Calculations on GaInSe$_{2}$Te in a single α-In$_{2}$Se$_{3}$-type layer with bottom-up stacking Se, Ga, Te, In, Se (polar form: fourfold metal down, structure: reversed, fourfold metal up, lattice of the polar form) with r²SCAN+rVV10 (remark: not checked against measurements) yield a Ga–Se distance at Ga with 6 neighbours of 2.60 Å, a Ga–Te distance at Ga with 6 neighbours of 2.89 Å, an In–Se distance at In with 4 neighbours of 2.64 Å and an In–Te distance at In with 4 neighbours of 2.72 Å.